Calculated properties

formula & system & functional & remark & log10(k_f/s⁻¹) at 400 °C starting from the adsorbed pre-reaction complex \\
\hline
OH/H-terminated Si(100)-(2×1) (one of each per dimer, all OH on the same side of the dimer row) & reaction O-H* + BCl3 → O-BCl2* + HCl (first ligand exchange), 1.18 nm² cell & transition-state theory on HSE06-D3(BJ)//r²SCAN+rVV10 with a ωB97M-V cluster correction & r2SCAN+rVV10 missed its lab check on barriers & 5.3 \\